Computed values

InSnF3 (indium tin fluoride) (R-3)
functional: optB86b-vdW
net moment: 0.00 μB/atom

LuIn3 intermetallic (Pm-3m)
functional: DFT (PBE)
energy of formation: -0.32 eV/atom

Li2CdGeSe4 (I-4)
functional: r2SCAN+rVV10
energy of formation: -0.86 eV/atom

Th3CuAl5 (P-62m)
functional: r2SCAN meta-GGA
density: 7.18 g/cm³
energy above competing phases: 19 meV/atom
cohesive energy: 4.86 eV/atom
states at Fermi level: 0.58 per eV per atom

MgNb3O3 (magnesium niobium oxide) (Pm-3m)
functional: r2SCAN meta-GGA
volume: 11.8 Å³/atom

Sr2Ca9O11 (P-1)
functional: r2SCAN meta-GGA
energy above competing phases: 21 meV/atom

NiCuSi (nickel copper silicide) (Pnma)
functional: r2SCAN meta-GGA
volume: 11.2 Å³/atom

GaAs doped to 10^18.45 cm⁻³ with mercury, grown at 600 °C in 10^−1 bar of hydrogen with the anion chemical potential a fraction 0.45 of the way from the anion-poor to the anion-rich limit, and subsequently annealed at 550 °C
functional: our DFT code (r2SCAN)
log10 of the holes per cm³: 18.22
supersaturation: 0.375 eV

LaZrGe (lanthanum zirconium germanide) (I4/mmm), (001) surface plane
functional: PET-MAD
transition-state energy for splitting NH3 by a learned potential, which relaxed the structures: 0.07 eV
adsorption energy of whole NH3 by a learned potential, which relaxed the structures: -0.64 eV
energy of NH3's fragments side by side by a learned potential, which relaxed the structures: -1.33 eV

K4ZnO3 (potassium zinc oxide) (Cc)
functional: HSE06 hybrid DFT
calculated least direct gap: 3.17 eV

HfO2 with an O vacancy on a threefold site next to Nb and Sr (Δμ(O) = −2 eV)
functional: HSE06 hybrid DFT
remark: Fermi level 2 eV below the conduction edge
formation energy: 2.76 eV

KPt2Ga2 intermetallic (P-3m1)
functional: r2SCAN meta-GGA
density: 7.91 g/cm³
energy above competing phases: 181 meV/atom
cohesive energy: 4.01 eV/atom
states at Fermi level: 0.29 per eV per atom

NaTaO2 (P63/mmc)
functional: r2SCAN+rVV10
density: 9.15 g/cm³
energy above competing phases: -1 meV/atom
cohesive energy: 6.26 eV/atom

BaAlSi (barium aluminum silicide) (P-6m2)
functional: DFT (PBE)
net moment: 0.00 μB/atom

SrPd intermetallic (Pm-3m), (111) surface plane
functional: DFT (PBE)
surface energy: 0.73 J/m2

CsCaHfF7 (cesium calcium hafnium fluoride) (Imma)
functional: r2SCAN meta-GGA
density: 4.61 g/cm³
energy above competing phases: 78 meV/atom
cohesive energy: 5.44 eV/atom

GaSb grown at 400 °C and anion share 1 with Cd and Se doping concentrations of 10^15.6 and 10^18.3 cm⁻³
functional: VASP (PBEsol with hybrid band edges)
log10 of the holes per cm³: 8.264
acceptor level: 0.0118 eV
log10 of the compensating charge per cm³: 18.3
supersaturation: 0.388 eV

IrIn2 intermetallic (Fm-3m)
functional: DFT (PBE)
energy of formation: -0.15 eV/atom

Th2UAl4 intermetallic (Immm)
functional: r2SCAN meta-GGA
energy of formation: -0.24 eV/atom

defect chalcopyrite HgAl2Te4
functional: r2SCAN+rVV10
energy of formation: -0.46 eV/atom

NaYNH (P4/mmm)
functional: HSE06 hybrid DFT
net moment: 0.00 μB/atom

MoSe2:Nb (N_Nb = 10^20.7 cm⁻³, T_growth = 1100 °C, anion share = 0.7)
functional: VASP (PBEsol with hybrid band edges)
log10 of the holes per cm³: 20.70
acceptor level: 0.147 eV
log10 of the solubility per cm³: 20.77
supersaturation: -0.0432 eV

Yb3Si5 (ytterbium silicide) (P-62m), (10-10) surface plane
functional: r2SCAN+rVV10
surface energy: 1.27 J/m2

Rh/Ir(111) (ε = −0.3%, T = 110 °C, p = 100 Pa)
functional: RPBE
lowest exchange energy with the second layer: 0.08 eV
barrier of O + H: 1.24 eV
barrier of OH + H: 0.86 eV

Ba3AlSnF5 (barium aluminum tin fluoride) (R-3m)
functional: DFT-LDA
calculated band gap: 0.73 eV

FeBe4Al (F-43m)
functional: r2SCAN meta-GGA
net moment: 0.00 μB/atom

BaTa2O6 (P-31m)
functional: r2SCAN meta-GGA
volume: 15.7 Å³/atom

SrBeSi2N4 (P-62c)
functional: DD-r2SCANH with spin-orbit coupling
excess of the least direct gap over the band gap by DD-r2SCANH: 0.00 eV

Pb5Sn2Te8 (P-3m1)
functional: r2SCAN meta-GGA
calculated band gap: 0.00 eV

La2RuTl (P4/mmm)
functional: r2SCAN+rVV10
net moment: 0.00 μB/atom

GaN: GaN with 1 C and 1 O added, and 1 N removed, in charge state +2, structure 031a81
functional: r2SCAN meta-GGA
energy from the start: -4.98 eV

Σ5(310) grain boundary in tungsten with co-segregated boron and beryllium
functional: our DFT code (PBE)
boundary energy: -1.06 J/m²
embrittling potency: -0.699 eV per solute
boundary expansion: 0.505 Å